First-principles data

Calculations on the ligand transfer F* + HBr → Br* + HF, which hands Br to a top La atom (originally bonded to 9 F) on LaF₃(0001) (1.33 nm² surface cell) with transition-state theory on ωB97M-V//r2SCAN+rVV10 (remark: r2SCAN+rVV10 missed its lab check on barriers; a lower path may exist; the products lie above the transition state) yield a log10 of the rate of crossing the barrier in s⁻¹ (from the gas at 1 Torr, per free site, 350 °C) of 4.6, a log10 of the rate constant of crossing the barrier in s⁻¹ (from the adsorbed state, 150 °C) of 11.0, a log10 of the rate constant of crossing the barrier in s⁻¹ (from the adsorbed state, 250 °C) of 11.2 and a log10 of the rate constant of crossing the barrier in s⁻¹ (from the adsorbed state, 350 °C) of 11.4.
With HSE06-D3(BJ)//r2SCAN+rVV10 with a ωB97M-V cluster correction, we obtain for the etch step (*O)3Si(OH) + H2O(g) + H2O(g) → (*O)2Si(OH)2 + *OH + H2O(g) (H2O breaking the Si-O back bond, with a second H2O as the proton's relay) on α-quartz SiO₂(101̄0) at 7.6 vicinal silanol groups/nm² (1.31 nm² surface cell) (remark: not checked against measurements; a better way to the gas may need less) a desorption energy of the gaseous product of 0.73 eV.
Calculations on outward O diffusion at the Si-terminated h-MoSi₂(101̄1) surface (O areal density 1.4 nm⁻², from the energetically preferred site 2.15–4.3 Å below the surface to that in the top 2.15 Å) with rev-vdW-DF2 (remark: not checked against measurements; not the effective barrier, as the route passes a lower minimum that would trap the atom) yield an energy of the saddle point relative to the starting site (without zero-point energy) of 0.41 eV.
With r2SCAN+rVV10, we obtain for the band of the symmetric N-H stretch of weakly hydrogen-bonded NH2 bonded to Hf and Si (2 modes per cell) at the reacting site after the step N-HfCl3* + N2H4 → N-HfCl2(NHNH2)* + HCl (earlier: HfCl4 binds at N-H and loses Cl as HCl) on (0001) face of beta-Si₃N₄ carrying 6.0 NH₂ sites and 6.0 NH sites per nm² (cell area 1.5 nm²) (remark: such values missed their lab check in r2SCAN+rVV10; the product may have lower forms) a harmonic wavenumber (intensity-weighted mean) of 3442 cm-1 and a harmonic wavenumber with D in place of H of 2492 cm-1.
Calculations on an O atom (bonded to 2 In, 1 Ga and 1 Zn; 3.88 Å from the defect) at an O vacancy holding two H (charge 0; as two H on metals; the missing O was bonded to 3 Ga and 1 Zn; nearest metals Ga at 1.7 Å, Ga at 2.0 Å, Ga at 2.4 Å, Zn at 2.7 Å and Ga at 3.5 Å) in amorphous oxide with a metal composition of In:Ga:Zn = 1:4:1 with LAK on r2SCAN geometries (remark: such values missed their lab check; a learned potential made the glass; the sign means little, as η is near 1) yield a quadrupole coupling C_Q of ¹⁷O of -3.04 MHz.
Calculations on an O atom (bonded to 2 In and 2 Ga at 1.84 to 2.38 Å) in a-InGaO (In:Ga = 1:2) (quenched sample no. 8, free of defects) with HSE06 on r2SCAN geometries (remark: such values missed their lab check; a learned potential made the glass) yield a quadrupole coupling C_Q of ¹⁷O of 3.66 MHz.
With LAK on r2SCAN geometries, we obtain for a Zn atom (bonded to 4 O and 1 H; to 4 O without the defect; 1.82 Å from the defect) at interstitial H (charge -1; as H on metal; nearest metals Zn at 1.6 Å, Zn at 1.8 Å, Ga at 2.9 Å, Zn at 3.2 Å and Zn at 3.3 Å) in a-GaZnO (Ga:Zn = 1:1) (remark: such values missed their lab check; a learned potential made the glass; usually not the lowest form at this charge) a quadrupole coupling C_Q of ⁶⁷Zn of 7.7 MHz.
Calculations on the complex formed by oxygen-site sulfur and oxygen-site carbon in monoclinic gallium sesquioxide (charge 0, on the O site with 3 Ga at 1.84 to 1.94 Å, atom: Ga with 5 O at 1.95 to 2.26 Å and 1 C at 1.98 Å, 2.0 Å from the defect) with PBEsol ΔSCF on r2SCAN geometries (remark: such values missed their lab check, which had only other elements) yield a core-level Ga 2p binding-energy shift (relative to the same site in the perfect crystal) of -0.34 eV and a core-level Ga 2p binding-energy shift (relative to the mean over Ga's sites in the perfect crystal) of -0.40 eV.
With HSE06 on r2SCAN+rVV10 geometries, we obtain for wurtzite AlN alloyed with Ca and Sn at 4.17% and 4.17% of the cation sites, respectively (σ = 0, Al₄₄Ca₂Sn₂N₄₈ SQS (one configuration), lowest path found for P reversal of 48 f.u., no constraint on the path) a calculated band gap (at the transition state) of 4.08 eV.
With r2SCAN, we obtain for an ordered alloy with Rh on 1 of 16 Ru sites in elemental ruthenium (Ru) in #194 (Ru₁₅Rh (P6̄m2), uncharged cell, stretched in the [0001] direction with all other strains free to relax) a true tensile stress (at 10.9% tensile strain) of 40.7 GPa, a true tensile stress (at 12.5% tensile strain) of 40.4 GPa and a true tensile stress (at 15% tensile strain) of 39.4 GPa.
Calculations on acetic acid adsorbed on fluorinated rutile GeO2(110), with 5.6 terminal F and 5.6 bridging F per nm² (coverage 0.93 per nm², reacted: split into C2H4OF (with F from the surface, unbound) and O (on Ge), 1 C-O bond opened) with HSE06-D3//r2SCAN+rVV10 (remark: not checked against measurements; depends on the slab's thickness; other products may be lower) yield a reactive adsorption energy from the gas (negative if exothermic) of -0.84 eV.
Calculations on an ordered monolayer of the alcohol C18H38O (R-OH → RO* + H*, R = octadecyl, H* on a surface anion) on bare MgO(100) with optB88-vdW on rev-vdW-DF2 geometries (remark: this kind of calculation missed its lab check; at one density or more, protons moved, so the layer isn't quite the equation's product) yield a packing density with the lowest energy per molecule (out of 3.25, 3.79 and 4.55) of 4.55 molecules/nm².